HSE predicts that P substituting for S in a sheet of NbS2H (1 in 18) has a cell parameter a of 3.321 Å, a z_max − z_min of the atomic positions of 3.248 Å, a ⟨d⟩ from the doped site to its 6 NNs of 2.453 Å and a relative variation of the area per atom of 0.653 %.